DFT results

PET-OMat-S (machine-learned potential) run on Ga4NAsSb2 (space group P3m1) (remark: without LO-TO splitting) finished: top optical phonon = 535 cm⁻¹
r²SCAN run on ZrTa4Mo (space group Amm2), -1.5% biaxial strain in the (010) plane finished: lattice constant a = 4.674 Å, lattice constant b = 3.351 Å, lattice constant c = 13.84 Å, density = 13.96 g/cm³, mean distance to the nearest neighbour = 2.783 Å, shortest distance from Ta to its first shell of neighbours = 2.756 Å
PET-OMat-S (machine-learned potential) run on VPd5Si (space group P4/mmm), using the TiPd5Si cell parameters finished: shear modulus (Hill average) = 65.46 GPa, Young's modulus (Hill average) = 172.4 GPa, elastic constant C11 = 209.6 GPa, elastic constant C12 = 130.3 GPa, elastic constant C13 = 122.0 GPa, elastic constant C33 = 246.8 GPa
LDA run on MnFeCo4Ga2 (space group P4/mmm) finished: calculated band gap = 0.0 eV
r²SCAN run on Cd3Mg3S2Se4 (space group P3m1), uniaxially strained by -3% along [11-20], zero transverse strain finished: mean electron mass = 0.19 electron masses
evGW0@r2SCAN run on Ag7Zr6F31 (space group R-3), uniaxially strained by +1% along [11-20], zero transverse strain finished: calculated smallest direct gap = 6.346 eV
GGA-PBEsol run on ScCsSe2O8 (space group P-3m1) finished: mean electron mass = 0.63 electron masses
SevenNet-l3i5 (machine-learned potential) run on Ti6NiAs2 (space group P-62m) finished: energy of formation = -0.7 eV per atom
MGGAC run on AlBNP (space group C2/m) finished: mean electron mass = 0.59 electron masses
TM run on Ti3AlC2 MAX phase, (11-20) biaxial strain, ε = -1% finished: density of states within about 0.4 eV of the Fermi level = 0.310 states/eV per atom, energy relative to the unstrained cell = 3.386 meV/atom, mean in-plane stress, positive in tension = -4.010 GPa
r²SCAN run on Pt3Ni7 (space group Amm2) finished: volume = 12 Å³ per atom
GGA-PBEsol run on YPd5Al2 (space group I4/mmm), under 10 GPa pressure finished: density of states within about 0.2 eV of the Fermi level = 0.245 states/eV per atom
GGA-PBEsol run on Ni4Sn3Bi (space group Cm) finished: density of states within about 0.2 eV of the Fermi level = 0.496 states/eV per atom
GGA-PBEsol run on MgCd4Zn2Te7 (space group Imm2), uniaxial [100] strain of +1% finished: volume = 32 Å³ per atom
rVV10 run on hcp Ar, under 1 GPa pressure finished: mean electron mass = 0.50 electron masses [expt.: Ar (solid, Fm-3m) at ambient pressure: electron mass 0.5 m_e (from Wannier series of Xe impurity, impurity exciton spectra)]
GGA-PBEsol run on K2FeRuO6 (space group R3m), -1.5% uniaxial strain along [0001], other dimensions held finished: net moment = 0.1 μB per atom